Computed values

Compound, Functional, Segregation energy at the deepest site [eV], Volume added per dissolved atom [Å³]
Zr in Al at 600 K, r2SCAN, -0.743, 9.44
tellurium in platinum at 750 K, r2SCAN, -1.25, 6.07
phosphorus in platinum at 700 K, r2SCAN, -2.20, 1.05
iridium in platinum at 700 K, r2SCAN, -0.129, -1.12